Relaxed structures from a DFT study of the etch step (*O)SiF3 + HF(g) + HF(g) → *OH + HF(g) + SiF4(g) (HF breaking the last Si-O back bond, with a second HF as the proton's relay; once the site has reacted with 2 HF; the site also has a dative bond to *NH2) on amorphous Si2N2O with 1.7 NH2, 3.4 OH and 3.4 NH per nm²

They can include metastable forms, forms that only their symmetry keeps from distorting, and reference structures, such as a clean host or a free molecule. Many lattices were held, and may come from another functional. Learned potentials proposed many of the starting structures, and made any amorphous part.

A slab (5 F, 27 H, 38 N, 17 O and 35 Si atoms), relaxed in r2SCAN+rVV10 with the first 43 atoms held:
122
Lattice="10.922 0 0 0.0679 10.7905 0 0 0 30" pbc="T T F"
H 0.708 9.594 6
H 10.115 7.177 6.79
N 0.896 10.101 6.853
H 7.609 5.787 6.981
H 4.85 7.588 7.139
H 3.106 3.447 7.18
H 0.412 4.178 7.151
H 6.426 8.573 7.281
H 3.903 5.499 7.486
H 7.761 3.693 7.649
O 9.733 1.228 7.785
H 4.053 0.94 7.923
N 7.094 8.241 7.956
Si 10.594 10.637 7.956
N 2.712 3.195 8.079
Si 4.576 6.609 8.206
Si 7.427 6.565 8.23
Si 10.137 7.73 8.165
N 9.49 9.339 8.226
N 7.232 0.273 8.261
Si 1.631 9.395 8.302
H 3.095 9.39 8.338
N 7.762 3.069 8.437
Si 1.142 3.917 8.402
H 6.286 0.528 8.525
Si 8.35 1.501 8.583
N 0.922 7.84 8.628
Si 3.59 1.934 8.909
Si 7.85 9.495 8.861
N 6.018 6.035 9.082
N 8.939 6.819 9.06
N 0.775 10.541 9.269
N 3.588 7.161 9.469
O 0.424 2.97 9.571
N 1.164 5.246 9.554
Si 1.85 6.815 9.665
O 4.874 2.335 9.835
O 2.588 1.441 10.069
Si 8.107 3.356 10.133
N 8.503 1.684 10.305
N 9.365 4.446 10.44
Si 9.002 6.091 10.548
Si 0.161 4.258 10.594
Si 1.465 0.431 10.614
N 7.661 9.667 10.612
Si 6.155 5.46 10.716
N 6.689 3.831 10.951
Si 3.832 7.164 11.191
Si 7.769 0.546 11.264
Si 5.557 2.576 11.3
N 7.506 6.336 11.342
O 10.334 6.595 11.305
N 2.097 7.237 11.347
O 2.444 10.014 11.277
O 4.792 5.879 11.489
N 0.451 1.03 11.909
N 6.269 1.116 11.969
Si 1.81 8.755 12.079
N 0.141 9.091 12.116
O 4.391 8.353 12.152
O 4.589 3.39 12.292
Si 7.961 9.218 12.316
N 0.401 3.997 12.352
N 8.81 10.729 12.54
Si 10.417 7.626 12.575
Si 10.476 10.608 12.706
Si 0.879 2.399 12.887
Si 7.949 6.447 12.977
N 8.816 7.916 12.967
N 2.492 2.259 13.32
Si 5.913 0.172 13.443
N 6.624 9.32 13.396
Si 3.716 3.415 13.644
Si 10.615 5.062 13.61
N 8.894 5.158 13.644
N 0.339 6.665 13.704
N 2.321 8.598 13.722
Si 3.978 8.976 13.665
N 4.295 10.679 13.71
O 3.29 4.854 14.219
N 6.811 6.453 14.219
O 0.064 2.171 14.317
O 10.75 10.492 14.334
Si 3.288 1.15 14.414
O 6.629 0.937 14.705
O 6.895 3.592 14.718
Si 6.433 8.09 14.684
N 4.44 2.389 14.835
Si 1.42 7.545 14.76
Si 7.611 5.029 14.875
N 4.783 8.271 14.983
Si 0.412 0.867 15.268
N 10.936 4.576 15.35
Si 6.052 2.336 15.358
H 10.892 9.054 15.438
N 2.077 0.677 15.525
H 0.329 3.615 15.475
H 4.28 7.592 15.54
H 0.72 5.205 15.76
N 2.295 6.55 15.848
O 0.513 8.364 15.848
H 10.045 4.706 15.884
Si 3.278 5.131 15.935
F 4.892 5.219 16.003
O 7.397 8.367 15.983
F 2.452 3.754 16.235
H 2.37 0.329 16.433
H 7.23 9.202 16.432
N 8.245 5.182 16.459
H 9.663 0.657 16.709
O 10.573 0.967 16.695
H 8.348 6.142 16.777
H 2.143 6.927 16.78
N 6.237 2.377 17.044
H 7.742 4.651 17.164
H 7.135 2.183 17.465
H 5.491 1.961 17.592
F 3.313 5.323 17.679
F 3.67 1.211 18
H 3.353 2.032 18.382
H 3.141 4.147 18.504
F 3.024 3.357 19.066

A slab (5 F, 27 H, 38 N, 17 O and 35 Si atoms), relaxed in r2SCAN+rVV10 with the first 43 atoms held:
122
Lattice="10.922 0 0 0.0679 10.7905 0 0 0 30" pbc="T T F"
H 0.708 9.594 6
H 10.115 7.177 6.79
N 0.896 10.101 6.853
H 7.609 5.787 6.981
H 4.85 7.588 7.139
H 3.106 3.447 7.18
H 0.412 4.178 7.151
H 6.426 8.573 7.281
H 3.903 5.499 7.486
H 7.761 3.693 7.649
O 9.733 1.228 7.785
H 4.053 0.94 7.923
N 7.094 8.241 7.956
Si 10.594 10.637 7.956
N 2.712 3.195 8.079
Si 4.576 6.609 8.206
Si 7.427 6.565 8.23
Si 10.137 7.73 8.165
N 9.49 9.339 8.226
N 7.232 0.273 8.261
Si 1.631 9.395 8.302
H 3.095 9.39 8.338
N 7.762 3.069 8.437
Si 1.142 3.917 8.402
H 6.286 0.528 8.525
Si 8.35 1.501 8.583
N 0.922 7.84 8.628
Si 3.59 1.934 8.909
Si 7.85 9.495 8.861
N 6.018 6.035 9.082
N 8.939 6.819 9.06
N 0.775 10.541 9.269
N 3.588 7.161 9.469
O 0.424 2.97 9.571
N 1.164 5.246 9.554
Si 1.85 6.815 9.665
O 4.874 2.335 9.835
O 2.588 1.441 10.069
Si 8.107 3.356 10.133
N 8.503 1.684 10.305
N 9.365 4.446 10.44
Si 9.002 6.091 10.548
Si 0.161 4.258 10.594
Si 1.466 0.431 10.613
N 7.654 9.667 10.611
Si 6.157 5.461 10.719
N 6.689 3.832 10.951
Si 3.836 7.164 11.188
Si 7.766 0.548 11.263
Si 5.556 2.578 11.3
N 7.506 6.339 11.35
O 10.34 6.593 11.301
N 2.101 7.238 11.347
O 2.451 10.017 11.274
O 4.793 5.878 11.491
N 0.449 1.028 11.907
N 6.272 1.122 11.98
O 4.406 8.356 12.136
Si 1.818 8.758 12.076
N 0.151 9.091 12.11
O 4.57 3.395 12.272
Si 7.964 9.22 12.314
N 0.406 3.995 12.35
N 8.812 10.73 12.531
Si 10.424 7.627 12.567
Si 10.474 10.603 12.702
Si 0.874 2.394 12.886
Si 7.955 6.455 12.987
N 8.826 7.921 12.96
N 2.485 2.256 13.322
N 6.641 9.326 13.408
Si 5.927 0.173 13.458
Si 3.713 3.409 13.633
Si 10.623 5.063 13.605
N 8.903 5.153 13.625
N 0.343 6.67 13.704
N 2.34 8.592 13.716
Si 4.003 8.962 13.655
N 4.31 10.667 13.713
O 3.275 4.841 14.223
O 0.07 2.162 14.322
N 6.852 6.474 14.265
O 10.729 10.477 14.329
Si 3.289 1.136 14.393
O 6.822 3.636 14.636
O 6.634 0.943 14.723
Si 6.466 8.131 14.721
N 4.441 2.38 14.81
Si 1.431 7.546 14.752
Si 7.628 5.016 14.862
N 4.795 8.246 14.974
Si 0.397 0.847 15.26
Si 6.064 2.353 15.32
N 0.03 4.568 15.336
N 2.074 0.626 15.486
H 0.352 3.609 15.459
H 4.289 7.54 15.491
H 10.851 9.009 15.476
H 0.723 5.201 15.758
N 2.316 6.557 15.839
H 10.046 4.681 15.865
Si 3.292 5.139 15.923
O 0.55 8.372 15.858
F 4.916 5.15 15.983
O 7.401 8.58 15.974
H 2.372 10.696 16.164
F 2.489 3.791 16.317
N 8.299 5.012 16.437
H 9.639 0.765 16.718
O 10.585 0.943 16.695
H 2.167 6.938 16.77
H 7.233 8.141 16.823
N 6.422 2.381 16.989
H 7.96 4.263 17.035
H 8.32 5.884 16.957
H 6.389 1.497 17.479
H 5.985 3.098 17.558
F 3.418 5.444 17.683
H 4.639 5.274 18.289
F 7.034 7.066 18.274
H 6.425 6.34 18.449
F 5.539 5.154 18.706

A slab (3 F, 25 H, 38 N, 17 O and 35 Si atoms), relaxed in r2SCAN+rVV10 with the first 43 atoms held:
118
Lattice="10.922 0 0 0.0679 10.7905 0 0 0 30" pbc="T T F"
H 0.708 9.594 6
H 10.115 7.177 6.79
N 0.896 10.101 6.853
H 7.609 5.787 6.981
H 4.85 7.588 7.139
H 3.106 3.447 7.18
H 0.412 4.178 7.151
H 6.426 8.573 7.281
H 3.903 5.499 7.486
H 7.761 3.693 7.649
O 9.733 1.228 7.785
H 4.053 0.94 7.923
N 7.094 8.241 7.956
Si 10.594 10.637 7.956
N 2.712 3.195 8.079
Si 4.576 6.609 8.206
Si 7.427 6.565 8.23
Si 10.137 7.73 8.165
N 9.49 9.339 8.226
N 7.232 0.273 8.261
Si 1.631 9.395 8.302
H 3.095 9.39 8.338
N 7.762 3.069 8.437
Si 1.142 3.917 8.402
H 6.286 0.528 8.525
Si 8.35 1.501 8.583
N 0.922 7.84 8.628
Si 3.59 1.934 8.909
Si 7.85 9.495 8.861
N 6.018 6.035 9.082
N 8.939 6.819 9.06
N 0.775 10.541 9.269
N 3.588 7.161 9.469
O 0.424 2.97 9.571
N 1.164 5.246 9.554
Si 1.85 6.815 9.665
O 4.874 2.335 9.835
O 2.588 1.441 10.069
Si 8.107 3.356 10.133
N 8.503 1.684 10.305
N 9.365 4.446 10.44
Si 9.002 6.091 10.548
Si 0.161 4.258 10.594
Si 1.465 0.431 10.614
N 7.654 9.67 10.612
Si 6.156 5.459 10.717
N 6.69 3.831 10.951
Si 3.834 7.16 11.188
Si 7.767 0.55 11.268
Si 5.552 2.582 11.304
N 7.506 6.337 11.345
O 10.335 6.6 11.303
N 2.098 7.239 11.346
O 2.446 10.016 11.277
O 4.792 5.875 11.487
N 0.449 1.029 11.913
N 6.277 1.13 11.993
O 4.409 8.347 12.138
Si 1.814 8.756 12.08
N 0.147 9.095 12.129
O 4.571 3.403 12.272
N 0.404 4 12.348
Si 7.962 9.217 12.312
N 8.809 10.729 12.538
Si 10.42 7.627 12.577
Si 10.472 10.609 12.713
Si 0.879 2.403 12.881
Si 7.956 6.444 12.979
N 8.818 7.917 12.964
N 2.49 2.268 13.31
N 6.633 9.321 13.401
Si 5.92 0.169 13.457
Si 3.714 3.43 13.638
Si 10.625 5.063 13.61
N 8.902 5.151 13.635
N 0.342 6.669 13.707
N 2.341 8.588 13.716
Si 3.999 8.959 13.652
N 4.305 10.663 13.699
O 3.298 4.853 14.242
N 6.826 6.449 14.233
O 0.073 2.181 14.318
O 10.708 10.501 14.349
Si 3.288 1.14 14.369
O 6.868 3.598 14.669
Si 6.45 8.089 14.687
O 6.625 0.902 14.762
N 4.454 2.367 14.781
Si 1.444 7.532 14.757
Si 7.619 5.013 14.864
N 4.796 8.258 14.981
Si 0.407 0.875 15.259
Si 6.057 2.337 15.328
N 0.036 4.588 15.346
H 10.911 9.051 15.432
N 2.079 0.613 15.461
H 0.369 3.636 15.489
H 4.289 7.552 15.503
H 0.74 5.229 15.747
N 2.316 6.54 15.841
O 0.563 8.388 15.844
H 10.063 4.716 15.878
Si 3.292 5.102 15.999
F 4.93 5.074 16.001
O 7.434 8.38 15.966
H 2.368 10.64 16.092
F 2.445 3.721 16.23
H 7.47 9.298 16.252
N 8.27 5.115 16.443
H 9.658 1.014 16.728
O 10.62 1.005 16.707
H 8.314 6.044 16.85
H 2.163 6.917 16.774
N 6.354 2.38 17.014
H 7.912 4.445 17.116
H 6.208 1.515 17.52
H 5.857 3.117 17.505
F 3.354 5.334 17.649

A slab (26 H, 38 N, 17 O and 34 Si atoms), relaxed in r2SCAN+rVV10 with the first 43 atoms held:
115
Lattice="10.922 0 0 0.0679 10.7905 0 0 0 30" pbc="T T F"
H 0.708 9.594 6
H 10.115 7.177 6.79
N 0.896 10.101 6.853
H 7.609 5.787 6.981
H 4.85 7.588 7.139
H 3.106 3.447 7.18
H 0.412 4.178 7.151
H 6.426 8.573 7.281
H 3.903 5.499 7.486
H 7.761 3.693 7.649
O 9.733 1.228 7.785
H 4.053 0.94 7.923
N 7.094 8.241 7.956
Si 10.594 10.637 7.956
N 2.712 3.195 8.079
Si 4.576 6.609 8.206
Si 7.427 6.565 8.23
Si 10.137 7.73 8.165
N 9.49 9.339 8.226
N 7.232 0.273 8.261
Si 1.631 9.395 8.302
H 3.095 9.39 8.338
N 7.762 3.069 8.437
Si 1.142 3.917 8.402
H 6.286 0.528 8.525
Si 8.35 1.501 8.583
N 0.922 7.84 8.628
Si 3.59 1.934 8.909
Si 7.85 9.495 8.861
N 6.018 6.035 9.082
N 8.939 6.819 9.06
N 0.775 10.541 9.269
N 3.588 7.161 9.469
O 0.424 2.97 9.571
N 1.164 5.246 9.554
Si 1.85 6.815 9.665
O 4.874 2.335 9.835
O 2.588 1.441 10.069
Si 8.107 3.356 10.133
N 8.503 1.684 10.305
N 9.365 4.446 10.44
Si 9.002 6.091 10.548
Si 0.161 4.258 10.594
Si 1.462 0.43 10.613
N 7.657 9.664 10.612
Si 6.16 5.463 10.721
N 6.689 3.83 10.951
Si 3.849 7.193 11.182
Si 7.776 0.54 11.26
Si 5.578 2.557 11.278
O 10.328 6.607 11.308
O 2.437 10.005 11.271
N 7.508 6.329 11.361
N 2.115 7.225 11.363
O 4.795 5.895 11.491
N 0.438 1.023 11.893
N 6.278 1.112 11.965
Si 1.796 8.753 12.084
N 0.13 9.08 12.096
O 4.392 8.379 12.158
O 4.572 3.319 12.252
N 0.392 4.023 12.342
Si 7.954 9.224 12.324
N 8.806 10.732 12.541
Si 10.406 7.619 12.591
Si 10.472 10.595 12.693
Si 0.809 2.417 12.869
Si 7.951 6.438 13.006
N 8.802 7.922 12.978
H 2.724 5.372 13.144
N 2.421 2.275 13.33
Si 5.891 0.205 13.443
N 6.616 9.365 13.409
Si 3.663 3.41 13.561
N 8.897 5.167 13.7
N 0.34 6.703 13.745
N 2.307 8.627 13.732
Si 3.964 9.012 13.669
N 4.269 10.728 13.724
O 3.252 4.953 13.841
Si 10.645 5.051 13.753
O 10.879 2.125 14.258
N 6.808 6.495 14.261
O 10.721 10.439 14.324
Si 3.229 1.187 14.412
O 6.53 1.016 14.724
Si 6.428 8.136 14.694
O 6.787 3.723 14.766
Si 1.394 7.606 14.813
N 4.342 2.5 14.857
Si 7.637 5.098 14.951
N 4.773 8.309 14.987
Si 0.328 0.861 15.229
N 0.212 4.538 15.295
Si 5.989 2.43 15.357
N 2.012 0.674 15.505
H 2.907 5.877 15.513
H 4.229 7.635 15.521
H 0.247 3.58 15.583
H 10.787 9.006 15.568
H 0.9 5.117 15.757
N 2.401 6.689 15.84
O 0.542 8.426 15.944
O 7.396 8.454 15.984
H 2.291 10.697 16.137
H 7.37 9.366 16.291
H 9.545 1.045 16.648
N 7.999 5.334 16.593
O 10.506 0.982 16.663
H 8.214 6.299 16.824
H 2.195 6.692 16.827
N 6.344 2.402 17.022
H 8.711 4.734 16.992
H 6.477 3.3 17.47
H 5.868 1.762 17.641

A slab (26 H, 38 N, 17 O and 34 Si atoms), relaxed in r2SCAN+rVV10 with the first 43 atoms held:
115
Lattice="10.922 0 0 0.0679 10.7905 0 0 0 30" pbc="T T F"
H 0.708 9.594 6
H 10.115 7.177 6.79
N 0.896 10.101 6.853
H 7.609 5.787 6.981
H 4.85 7.588 7.139
H 3.106 3.447 7.18
H 0.412 4.178 7.151
H 6.426 8.573 7.281
H 3.903 5.499 7.486
H 7.761 3.693 7.649
O 9.733 1.228 7.785
H 4.053 0.94 7.923
N 7.094 8.241 7.956
Si 10.594 10.637 7.956
N 2.712 3.195 8.079
Si 4.576 6.609 8.206
Si 7.427 6.565 8.23
Si 10.137 7.73 8.165
N 9.49 9.339 8.226
N 7.232 0.273 8.261
Si 1.631 9.395 8.302
H 3.095 9.39 8.338
N 7.762 3.069 8.437
Si 1.142 3.917 8.402
H 6.286 0.528 8.525
Si 8.35 1.501 8.583
N 0.922 7.84 8.628
Si 3.59 1.934 8.909
Si 7.85 9.495 8.861
N 6.018 6.035 9.082
N 8.939 6.819 9.06
N 0.775 10.541 9.269
N 3.588 7.161 9.469
O 0.424 2.97 9.571
N 1.164 5.246 9.554
Si 1.85 6.815 9.665
O 4.874 2.335 9.835
O 2.588 1.441 10.069
Si 8.107 3.356 10.133
N 8.503 1.684 10.305
N 9.365 4.446 10.44
Si 9.002 6.091 10.548
Si 0.161 4.258 10.594
Si 1.465 0.43 10.614
N 7.665 9.665 10.612
Si 6.158 5.457 10.715
N 6.691 3.826 10.951
Si 3.83 7.158 11.196
Si 7.781 0.54 11.26
Si 5.577 2.555 11.28
O 10.326 6.611 11.304
N 2.096 7.237 11.35
O 2.442 10.012 11.28
N 7.506 6.328 11.357
O 4.795 5.875 11.479
N 0.463 1.027 11.917
N 6.28 1.104 11.959
Si 1.798 8.753 12.077
N 0.132 9.09 12.112
O 4.385 8.357 12.157
O 4.592 3.289 12.281
Si 7.96 9.226 12.314
N 0.376 4.013 12.353
N 8.815 10.733 12.542
Si 10.399 7.626 12.582
Si 10.48 10.604 12.71
Si 0.845 2.424 12.885
Si 7.939 6.44 13
N 8.796 7.922 12.974
Si 5.899 0.203 13.434
N 2.449 2.324 13.379
N 6.621 9.367 13.396
Si 3.719 3.452 13.613
Si 10.632 5.041 13.713
N 8.879 5.169 13.7
N 0.306 6.695 13.735
N 2.307 8.62 13.73
Si 3.966 8.991 13.662
O 3.487 5.013 13.811
N 4.285 10.707 13.752
O 10.915 2.136 14.278
N 6.806 6.502 14.265
O 10.714 10.454 14.35
Si 3.25 1.193 14.427
H 3.171 5.479 14.632
O 6.584 1.001 14.706
Si 6.436 8.149 14.678
Si 1.394 7.565 14.764
N 4.378 2.467 14.888
O 6.785 3.726 14.869
Si 7.631 5.108 14.961
N 4.76 8.241 14.977
Si 0.351 0.872 15.246
H 4.343 7.351 15.235
N 0.207 4.556 15.3
Si 6.014 2.382 15.379
N 2.03 0.656 15.508
H 10.912 9.06 15.538
H 0.053 3.593 15.552
N 2.363 6.461 15.694
H 1.78 5.641 15.905
O 0.589 8.401 15.922
H 10.605 5.133 15.957
O 7.395 8.538 15.956
H 7.688 9.455 15.954
H 2.308 10.653 16.106
N 8.085 5.367 16.566
H 2.696 6.858 16.566
O 10.529 1.002 16.682
H 9.57 1.091 16.665
H 8.269 6.296 16.916
N 6.371 2.233 17.049
H 8.107 4.644 17.265
H 6.12 1.358 17.492
H 6.082 2.995 17.649

A slab (26 H, 38 N, 17 O and 34 Si atoms), relaxed in r2SCAN+rVV10 with the first 43 atoms held:
115
Lattice="10.922 0 0 0.0679 10.7905 0 0 0 30" pbc="T T F"
H 0.708 9.594 6
H 10.115 7.177 6.79
N 0.896 10.101 6.853
H 7.609 5.787 6.981
H 4.85 7.588 7.139
H 3.106 3.447 7.18
H 0.412 4.178 7.151
H 6.426 8.573 7.281
H 3.903 5.499 7.486
H 7.761 3.693 7.649
O 9.733 1.228 7.785
H 4.053 0.94 7.923
N 7.094 8.241 7.956
Si 10.594 10.637 7.956
N 2.712 3.195 8.079
Si 4.576 6.609 8.206
Si 7.427 6.565 8.23
Si 10.137 7.73 8.165
N 9.49 9.339 8.226
N 7.232 0.273 8.261
Si 1.631 9.395 8.302
H 3.095 9.39 8.338
N 7.762 3.069 8.437
Si 1.142 3.917 8.402
H 6.286 0.528 8.525
Si 8.35 1.501 8.583
N 0.922 7.84 8.628
Si 3.59 1.934 8.909
Si 7.85 9.495 8.861
N 6.018 6.035 9.082
N 8.939 6.819 9.06
N 0.775 10.541 9.269
N 3.588 7.161 9.469
O 0.424 2.97 9.571
N 1.164 5.246 9.554
Si 1.85 6.815 9.665
O 4.874 2.335 9.835
O 2.588 1.441 10.069
Si 8.107 3.356 10.133
N 8.503 1.684 10.305
N 9.365 4.446 10.44
Si 9.002 6.091 10.548
Si 0.161 4.258 10.594
Si 1.465 0.431 10.614
N 7.665 9.665 10.612
Si 6.158 5.457 10.715
N 6.691 3.827 10.951
Si 3.829 7.158 11.196
Si 7.781 0.54 11.261
Si 5.577 2.555 11.28
O 10.326 6.61 11.304
N 2.095 7.238 11.349
O 2.441 10.012 11.278
N 7.506 6.327 11.357
O 4.796 5.876 11.48
N 0.46 1.028 11.915
N 6.28 1.105 11.961
Si 1.796 8.753 12.076
N 0.13 9.09 12.11
O 4.384 8.358 12.156
O 4.587 3.29 12.275
Si 7.959 9.226 12.316
N 0.375 4.014 12.352
N 8.813 10.733 12.543
Si 10.398 7.626 12.582
Si 10.479 10.604 12.709
Si 0.842 2.425 12.883
Si 7.939 6.44 13
N 8.796 7.922 12.974
Si 5.897 0.201 13.434
N 2.447 2.325 13.376
N 6.618 9.365 13.397
Si 3.716 3.453 13.609
Si 10.632 5.042 13.713
N 8.879 5.171 13.703
N 0.307 6.696 13.736
N 2.305 8.622 13.729
Si 3.963 8.994 13.66
N 4.281 10.71 13.746
O 3.475 5.014 13.8
O 10.914 2.139 14.277
N 6.804 6.5 14.263
O 10.719 10.455 14.348
Si 3.25 1.195 14.424
H 3.178 5.484 14.624
O 6.578 0.994 14.712
Si 6.431 8.145 14.678
Si 1.395 7.566 14.765
N 4.378 2.47 14.883
O 6.793 3.716 14.851
Si 7.626 5.105 14.959
N 4.757 8.248 14.976
Si 0.351 0.875 15.244
N 0.207 4.556 15.301
H 4.331 7.369 15.258
Si 6.014 2.383 15.375
N 2.031 0.663 15.509
H 10.903 9.053 15.545
H 0.038 3.597 15.56
N 2.366 6.465 15.697
H 1.791 5.637 15.897
O 0.591 8.401 15.925
H 10.626 5.15 15.959
O 7.388 8.515 15.963
H 7.572 9.456 16.054
H 2.307 10.654 16.101
N 8.042 5.366 16.573
H 2.678 6.862 16.577
O 10.527 1.005 16.679
H 9.566 1.075 16.659
H 8.233 6.293 16.925
N 6.371 2.249 17.047
H 8.155 4.63 17.25
H 6.091 1.394 17.509
H 6.114 3.033 17.632

A slab (5 F, 27 H, 38 N, 17 O and 35 Si atoms), relaxed in r2SCAN+rVV10 with the first 43 atoms held:
122
Lattice="10.922 0 0 0.0679 10.7905 0 0 0 30" pbc="T T F"
H 0.708 9.594 6
H 10.115 7.177 6.79
N 0.896 10.101 6.853
H 7.609 5.787 6.981
H 4.85 7.588 7.139
H 3.106 3.447 7.18
H 0.412 4.178 7.151
H 6.426 8.573 7.281
H 3.903 5.499 7.486
H 7.761 3.693 7.649
O 9.733 1.228 7.785
H 4.053 0.94 7.923
N 7.094 8.241 7.956
Si 10.594 10.637 7.956
N 2.712 3.195 8.079
Si 4.576 6.609 8.206
Si 7.427 6.565 8.23
Si 10.137 7.73 8.165
N 9.49 9.339 8.226
N 7.232 0.273 8.261
Si 1.631 9.395 8.302
H 3.095 9.39 8.338
N 7.762 3.069 8.437
Si 1.142 3.917 8.402
H 6.286 0.528 8.525
Si 8.35 1.501 8.583
N 0.922 7.84 8.628
Si 3.59 1.934 8.909
Si 7.85 9.495 8.861
N 6.018 6.035 9.082
N 8.939 6.819 9.06
N 0.775 10.541 9.269
N 3.588 7.161 9.469
O 0.424 2.97 9.571
N 1.164 5.246 9.554
Si 1.85 6.815 9.665
O 4.874 2.335 9.835
O 2.588 1.441 10.069
Si 8.107 3.356 10.133
N 8.503 1.684 10.305
N 9.365 4.446 10.44
Si 9.002 6.091 10.548
Si 0.161 4.258 10.594
Si 1.467 0.426 10.617
N 7.661 9.67 10.611
Si 6.157 5.458 10.714
N 6.689 3.829 10.949
Si 3.834 7.157 11.188
Si 7.784 0.544 11.268
Si 5.563 2.575 11.297
N 7.503 6.331 11.342
O 10.338 6.621 11.272
O 2.449 10.002 11.273
N 2.102 7.232 11.35
O 4.786 5.866 11.484
N 0.481 1.024 11.931
N 6.284 1.121 11.98
Si 1.805 8.748 12.078
N 0.144 9.096 12.127
O 4.407 8.334 12.155
O 4.612 3.394 12.307
N 0.4 4.01 12.345
Si 7.965 9.214 12.311
N 8.819 10.725 12.541
Si 10.4 7.628 12.556
Si 10.486 10.609 12.74
Si 0.866 2.421 12.892
Si 7.943 6.429 12.982
N 8.803 7.907 12.957
Si 5.918 0.145 13.426
N 2.484 2.363 13.363
N 6.628 9.306 13.391
N 8.902 5.158 13.642
Si 3.76 3.458 13.669
Si 10.632 5.037 13.674
N 0.313 6.686 13.69
N 2.337 8.582 13.727
Si 3.994 8.972 13.651
N 4.291 10.687 13.654
N 6.81 6.432 14.237
Si 3.281 1.155 14.347
O 0.048 2.134 14.296
O 3.538 4.924 14.323
O 10.731 10.467 14.368
O 6.618 0.9 14.723
Si 1.373 7.56 14.723
Si 6.466 8.089 14.715
N 4.457 2.376 14.813
O 7.039 3.547 14.814
Si 7.684 5.052 14.922
N 4.806 8.295 14.97
Si 6.074 2.33 15.247
Si 0.395 0.869 15.284
N 0.166 4.578 15.289
N 2.093 0.623 15.431
H 0.329 3.604 15.49
H 10.91 9.066 15.556
H 1.339 5.553 15.673
N 2.097 6.351 15.799
H 4.356 7.936 15.8
H 10.345 4.904 15.919
O 0.59 8.383 15.893
Si 3.648 5.328 15.964
O 7.416 8.323 16.004
F 5.17 4.684 16.128
H 2.388 10.67 16.083
N 8.27 5.331 16.487
H 7.276 9.101 16.584
H 1.928 6.728 16.734
O 10.745 0.981 16.758
H 8.201 6.29 16.815
F 2.912 4.22 16.862
F 4.168 6.522 16.973
H 9.806 1.096 17.053
N 6.171 2.245 17.051
H 8.143 4.669 17.237
H 5.629 1.456 17.41
H 7.177 2.035 17.376
H 5.8 3.106 17.453
H 7.677 0.23 17.726
F 8.423 1.325 17.697
F 7.011 10.317 17.694

A slab (3 F, 25 H, 38 N, 17 O and 35 Si atoms), relaxed in r2SCAN+rVV10 with the first 43 atoms held:
118
Lattice="10.922 0 0 0.0679 10.7905 0 0 0 30" pbc="T T F"
H 0.708 9.594 6
H 10.115 7.177 6.79
N 0.896 10.101 6.853
H 7.609 5.787 6.981
H 4.85 7.588 7.139
H 3.106 3.447 7.18
H 0.412 4.178 7.151
H 6.426 8.573 7.281
H 3.903 5.499 7.486
H 7.761 3.693 7.649
O 9.733 1.228 7.785
H 4.053 0.94 7.923
N 7.094 8.241 7.956
Si 10.594 10.637 7.956
N 2.712 3.195 8.079
Si 4.576 6.609 8.206
Si 7.427 6.565 8.23
Si 10.137 7.73 8.165
N 9.49 9.339 8.226
N 7.232 0.273 8.261
Si 1.631 9.395 8.302
H 3.095 9.39 8.338
N 7.762 3.069 8.437
Si 1.142 3.917 8.402
H 6.286 0.528 8.525
Si 8.35 1.501 8.583
N 0.922 7.84 8.628
Si 3.59 1.934 8.909
Si 7.85 9.495 8.861
N 6.018 6.035 9.082
N 8.939 6.819 9.06
N 0.775 10.541 9.269
N 3.588 7.161 9.469
O 0.424 2.97 9.571
N 1.164 5.246 9.554
Si 1.85 6.815 9.665
O 4.874 2.335 9.835
O 2.588 1.441 10.069
Si 8.107 3.356 10.133
N 8.503 1.684 10.305
N 9.365 4.446 10.44
Si 9.002 6.091 10.548
Si 0.161 4.258 10.594
Si 1.473 0.422 10.613
N 7.658 9.672 10.607
Si 6.158 5.458 10.716
N 6.687 3.828 10.95
Si 3.834 7.154 11.187
Si 7.774 0.548 11.267
Si 5.557 2.576 11.303
N 7.505 6.332 11.348
O 10.339 6.619 11.272
O 2.454 9.997 11.266
N 2.102 7.228 11.351
O 4.788 5.866 11.486
N 0.493 1.023 11.93
N 6.275 1.12 11.981
Si 1.809 8.746 12.072
N 0.146 9.094 12.111
O 4.399 8.336 12.154
O 4.595 3.379 12.313
N 0.409 4.008 12.342
Si 7.962 9.215 12.3
N 8.818 10.725 12.534
Si 10.403 7.629 12.552
Si 10.484 10.607 12.714
Si 0.882 2.422 12.89
Si 7.953 6.432 12.989
N 8.807 7.915 12.957
Si 5.906 0.159 13.436
N 2.482 2.362 13.419
N 6.617 9.31 13.369
N 8.909 5.159 13.643
Si 3.794 3.432 13.71
Si 10.638 5.035 13.672
N 0.316 6.686 13.686
N 2.331 8.585 13.726
Si 3.988 8.975 13.651
N 4.275 10.686 13.674
N 6.817 6.433 14.243
O 0.025 2.123 14.277
O 3.565 4.907 14.349
O 10.721 10.448 14.35
Si 3.283 1.155 14.405
O 6.627 0.869 14.736
O 6.937 3.544 14.656
Si 1.379 7.553 14.721
Si 6.46 8.088 14.67
N 4.473 2.346 14.854
Si 7.648 4.989 14.88
N 4.809 8.288 14.962
Si 0.376 0.859 15.247
Si 6.108 2.308 15.346
N 0.183 4.565 15.281
H 0.476 3.615 15.445
N 2.058 0.626 15.481
H 10.917 9.061 15.515
H 1.336 5.569 15.687
N 2.105 6.354 15.801
H 4.365 7.893 15.778
H 10.317 4.753 15.911
O 0.588 8.387 15.886
O 7.439 8.416 15.945
Si 3.663 5.308 15.987
H 7.542 9.356 16.128
H 2.338 10.653 16.117
F 5.17 4.66 16.182
N 8.239 5.132 16.468
O 10.578 0.98 16.69
H 9.635 1.172 16.699
H 1.945 6.739 16.733
F 2.886 4.235 16.891
H 8.266 6.066 16.859
N 6.479 2.247 17.016
F 4.177 6.532 16.969
H 7.896 4.462 17.145
H 6.426 1.336 17.45
H 5.99 2.918 17.595
